Simulation summary

We ran DFT (r2SCAN) on La3Bi3O11 (space group Pn-3) and found that its difference in reflectivity between polarization directions at a wavelength of 633 nm is 0 points, its mean interband contribution to Im ε between 800 and 2500 nm is 2.7, its average C_abs/V of a small sphere in water (λ = 700–1350 nm) is 2.71 μm² per μm³ and its average C_abs/V of a small sphere in water (λ = 400–700 nm) is 3.1 μm² per μm³.

We ran DFT (r2SCAN) on ScHf2N3 (space group No. 12) and found that its difference in reflectivity between polarization directions at a wavelength of 633 nm is 1 points and its a* − b* is -43.9.

When BaAlGeF (space group No. 129) is calculated with DFT (r2SCAN), the difference in reflectivity between polarization directions at a wavelength of 633 nm is 5 points, the mean interband contribution to Im ε between 800 and 2500 nm is 2.1, the average C_abs/V of a small sphere in water (λ = 700–1350 nm) is 1.43 μm² per μm³ and the average C_abs/V of a small sphere in water (λ = 400–700 nm) is 3.3 μm² per μm³.

We ran DFT (r2SCAN) on Ba6Ti7Ta9O42 (space group P3) (wavelength: 633, thickness: 10) and found that its difference in reflectivity between polarization directions at a wavelength of 633 nm is 1 points, its average C_abs/V of a small sphere in water (λ = 400–700 nm) is 0.3 μm² per μm³, its average C_abs/V of a small sphere in water (λ = 700–1350 nm) is 0.44 μm² per μm³ and its mean interband contribution to Im ε between 800 and 2500 nm is 0.3.

When SrHf3N4 (space group No. 194) (wavelength: 633, thickness: 10) is calculated with DFT-PBEsol, the difference in reflectivity between polarization directions at a wavelength of 633 nm is 14 points, the average C_abs/V of a small sphere in water (λ = 400–700 nm) is 32.4 μm² per μm³, the average C_abs/V of a small sphere in water (λ = 700–1350 nm) is 7.4 μm² per μm³ and the mean interband contribution to Im ε between 800 and 2500 nm is 15.8.

We ran DFT (r2SCAN) on Sc2HfN3 (space group No. 71) and found that its difference in reflectivity between polarization directions at a wavelength of 633 nm is 6 points and its a* − b* is 67.2.

When LaTa2O6 (space group No. 12) is calculated with DFT (r2SCAN), the difference in reflectivity between polarization directions at a wavelength of 633 nm is 16 points, the mean interband contribution to Im ε between 800 and 2500 nm is 0.9, the average C_abs/V of a small sphere in water (λ = 700–1350 nm) is 17.8 μm² per μm³ and the average C_abs/V of a small sphere in water (λ = 400–700 nm) is 5.9 μm² per μm³.

We ran DFT (r2SCAN) on KBa2Nb3O9 (space group P-3m1) and found that its difference in reflectivity between polarization directions at a wavelength of 633 nm is 0 points and its a* − b* is 60.7.

When MgTi2O4 (space group No. 160) is calculated with DFT (r2SCAN), the difference in reflectivity between polarization directions at a wavelength of 633 nm is 69 points, the mean interband contribution to Im ε between 800 and 2500 nm is 12.6, the average C_abs/V of a small sphere in water (λ = 700–1350 nm) is 23.2 μm² per μm³ and the average C_abs/V of a small sphere in water (λ = 400–700 nm) is 9.2 μm² per μm³.

When tantalum disulfide (TaS2) (space group No. 187) is calculated with r²SCAN+rVV10, the difference in reflectivity between polarization directions at a wavelength of 633 nm is 12 points.

When BaSrZrNbO6 (space group No. 216) is calculated with DFT (r2SCAN), the difference in reflectivity between polarization directions at a wavelength of 633 nm is 0 points and the a* − b* is 5.7.

When KBaAg2Te4 (space group No. 107) is calculated with r²SCAN+rVV10, the difference in reflectivity between polarization directions at a wavelength of 633 nm is 33 points and the a* − b* is 31.2.